First-principles data

Q: What does HSE06+D3(BJ) give for 1T-vanadium ditelluride (-1.5% isotropic strain within the (0001) plane)?
A: The magnetic moment is 0.50 Bohr magnetons per atom.

Task: estimate the r2SCAN+D3(BJ) result for Bi1 Br4 Lu3 O4 (space group I4mm, no. 107).
Answer: me* 0.50 m_0

Q: What does r2SCAN+D3(BJ) give for As1 I2 Sb1 Te2 (space group Pm, no. 6)?
A: The D_calc is 5.553 g/cc, the mean nearest-neighbour (NN) spacing is 2.902 Å, the average distance from As to its 6 nearest neighbors is 2.989 Å and the average distance from Sb to its 6 nearest neighbors is 3.057 Å.

Q: What does DFT (PBEsol) give for Cu2Ga2O5 (space group R3m)?
A: The average volume per atom is 10.8 Å³/atom.

Task: estimate the r2SCAN meta-GGA result for Be1 Cd1 Ge1 O1 S3 (space group P1, no. 1).
Answer: theoretical minimum direct band gap 2.435 eV

Task: estimate the DFT (PBEsol) result for N2 Ta1 W1 (space group P-6, no. 174).
Answer: density of states N(E) averaged over approximately EF ± 0.4 eV 0.453 states/eV per atom

Q: What does r2SCAN meta-GGA give for Cd1 O2 Zn1 (space group P4/mmm, no. 123) (under uniaxial strain of +3.6% in the [001] direction)?
A: The density of states N(E) averaged over approximately EF ± 0.2 eV is 0.044 states/eV per atom, the elastic strain energy is 6.010 meV/atom and the tension-positive uniaxial stress is 4.467 GPa.

Task: estimate the DFT (PBEsol) result for BeCdGeSO3 (space group P1).
Answer: G_Hill 37.03 GPa, Hill Young's modulus EH 97.08 GPa, highest phonon frequency at q = 0 for the cell used in the calculation 848.4 cm-1, Poisson's ratio (Voigt–Reuss–Hill average) 0.311, vL (polycrystal) 5.399 km s⁻¹ and polycrystalline transverse sound velocity 2.829 km s⁻¹

Q: What does DFT (PBEsol) give for tungsten triselenide (space group Pm-3m, no. 221) (+1.6% isotropic strain within the (001) plane)?
A: The theoretical bandgap is 0.00 eV.

Q: What does r2SCAN meta-GGA give for Ru2IrNi2Al5 (space group P4mm) (-3% uniaxial strain along [100])?
A: The bulk resistivity at room temperature is 11.8 μΩ cm.

Q: What does HSE06 hybrid DFT give for Fe1 O3 Sb1 (space group Pm, no. 6) (remark: not the ground state)?
A: The average volume per atom is 13.6 Å³/atom.

Q: What does DFT (PBEsol) give for Ga2 In1 Sb3 (space group P63mc, no. 186)?
A: The c44 is 20.56 GPa, the Poisson's ratio (Voigt–Reuss–Hill average) is 0.280, the Vickers hardness (empirical model) is 3.703 GPa, the vL (polycrystal) is 3.778 km s⁻¹, the polycrystalline transverse sound velocity is 2.090 km s⁻¹ and the Debye temperature derived from elastic moduli is 221.8 K.

Q: What does DFT (PBEsol) give for Au1 Pd2 Sc2 Zn1 (space group Amm2, no. 38)?
A: The Debye temperature derived from elastic moduli is 288.8 K.

Q: What does DFT-LDA give for Au2 Nb1 (space group P6/mmm, no. 191) (under 12 GPa pressure) (remark: without LO-TO splitting)?
A: The highest phonon wavenumber at q = 0 (without LO–TO splitting) is 214 cm-1.

Task: estimate the DFT (PBEsol) result for Al4 Pd1 Si1 (space group P4/mmm, no. 123).
Answer: lowest zone-centre optic mode frequency (negative when imaginary) 136.5 cm-1

Task: estimate the DFT (PBEsol) result for potassium lanthanum fluoride (space group P4/mmm, no. 123).
Answer: average volume per atom 16.8 Å³/atom